Simulation summary

Compound & Space group & System & Theory & Remark & Result & measured \\
\hline
CuSnO$_{2}$ & No. 99 & at 2 gigapascals & PBEsol+D3 & - & density of states within about 0.2 eV of the Fermi level 0.442 states/eV per atom; mean Fermi velocity 3.428 10⁵ m/s & - \\
In2Ga3AlP6 & Cm & - & PBEsol & - & mean electron effective mass 0.17 electron masses & - \\
Hf2Mo2C3 & R3m & - & PW91 & - & computed band gap 0.0 eV & - \\
MgCdSe$_{2}$ & No. 156 & - & PET-OMAD-S (machine-learned potential) & - & elastic constant C44 11.03 GPa & - \\
Ga$_{3}$AlN$_{2}$P$_{2}$ & No. 35 & (001) biaxial strain, ε = +1.2% & PBE & - & computed band gap 0.0 eV & - \\
AgAlGe & No. 216 & - & PBEsol & without LO-TO splitting & highest zone-center phonon frequency 227 cm⁻¹ & - \\
GeSb$_{2}$Se$_{4}$ & No. 160 & - & LDA & doubtful: it includes the strain energy of another functional's geometry & energy relative to the I-4m2 structure -68.93 meV/atom & - \\
AlBAs$_{2}$ & No. 160 & uniaxial strain ε = +3% along [0001] & PW91 & - & energy relative to the unstrained cell 9.924 meV/atom; uniaxial stress, positive in tension 5.667 GPa & - \\
ScGaMgO$_{4}$ & No. 160 & - & WC & doubtful & hole mass (harmonic mean over directions) 1.473 m_e & - \\
SrHfP$_{2}$ & No. 166 & at 1 gigapascals & PBEsol & - & density of states within about 0.2 eV of the Fermi level 0.156 states/eV per atom; mean Fermi velocity 6.046 10⁵ m/s & - \\
Ti$_{3}$Si$_{3}$N$_{8}$ & No. 174 & - & PET-OMAD-S+D3(BJ) (machine-learned potential) & - & volume 12 Å³ per atom & - \\
BaCaHf$_{2}$O$_{6}$ & No. 107 & - & r2SCAN & - & mean electron effective mass 0.61 electron masses & - \\
La$_{2}$S$_{2}$Te & No. 164 & same cell size and shape as Nd$_{2}$S$_{2}$Te & PBE & - & lowest optical phonon at the zone centre (negative if imaginary) 79.84 cm⁻¹ & - \\
Y2MnNiPb2 & No. 115 & - & PET-OMat-S (machine-learned potential) & - & bulk modulus 69 GPa & - \\
ScPb2NbO6 & P4/mmm & - & PBEsol & - & volume 13 Å³ per atom & - \\
Na6Mn2FeO6 & C2/c & - & r2SCAN & - & largest spin moment on one atom 4.360 μB & - \\
FeCoPt$_{6}$ & No. 99 & - & SevenNet-l3i5 (machine-learned potential) & - & formation energy -0.1 eV per atom & - \\
baddeleyite titanium(IV) oxide & - & - & vdW-DF-cx & - & computed band gap 2.1 eV & TiO2 (TiO2(B)): band gap = 3.0 eV (n-type) \\
barium manganese trioxide & No. 186 & spin-paired calculation & PBEsol+U & doubtful: it includes the strain energy of another functional's geometry & energy relative to the ferromagnetic start 2013 meV per Mn atom & - \\
In$_{2}$GaAs$_{3}$ & No. 156 & (0001) biaxial strain, ε = +3% & HSE06 & doubtful: the step to a band edge, which was taken from another method's bands, may not hold here & computed smallest direct gap 0.432 eV & - \\
HfPtAl$_{2}$ & No. 26 & same cell size and shape as TiPtAl$_{2}$ & PBEsol & - & density of states within about 0.2 eV of the Fermi level 0.547 states/eV per atom & - \\
HfGeO4 & P-4m2 & - & GW (G0W0 from PBE) & - & computed smallest direct gap 2.462 eV & - \\
CdZnO$_{2}$ & No. 115 & uniaxial strain ε = -0.75% along [100] & PBEsol & - & volume 14 Å³ per atom & - \\
Ga$_{3}$Al$_{3}$As$_{5}$Bi & No. 156 & - & PET-OMat-S (machine-learned potential) & - & bulk modulus 56 GPa & - \\